[transition-state theory on r2SCAN+rVV10 (no better than guessing on published processes)] TiN(111), with a full layer of NH in the places of the next N versus amorphous SiO2 with 4.1 OH per nm², initial uptake of Mo(CO)6 with no inhibitor, precursor at 10 Pa (remark: this method missed its lab check on sticking probabilities; first steps on ideal surfaces, not a film's selectivity; one patch of a glass that a learned potential made; the slab has a lower form; this approach missed its lab check on selectivity; uptake on NH-covered TiN may be too low): log10 relative uptake rate of TiN with a NH adlayer with respect to SiO2 at 150 °C = -3.7, log10 relative uptake rate of TiN with a NH adlayer with respect to SiO2 at 250 °C = -2.7, log10 relative uptake rate of TiN with a NH adlayer with respect to SiO2 at 350 °C = -2.0